DFT results

zirconium solute at the Σ5 (210)[001] coincidence-site-lattice symmetric tilt boundary in bcc molybdenum, solute coverage of one atom per 0.89 nm²; RPBE (remark: the same calculation in r2SCAN missed its lab check); E<sub>seg</sub>,min (from a bulk Mo substitutional site, negative if bound): -0.68 eV